Calculated properties

At the r2SCAN+rVV10 level, LaAlSiS5 in Cc, monoclinic shows a net magnetization of 0.00 Bohr magnetons per atom.